Computed values

compound; space group; theory; electron band mass [m_0]
Na2Nb4O11; R-3c; r2SCAN; 2.00
SrMg2MoN4; Pmn21; r2SCAN; 2.40
OsSbSe; P21/c; r2SCAN; 1.80
C13H23BN2; P21; r2SCAN+rVV10; 8.10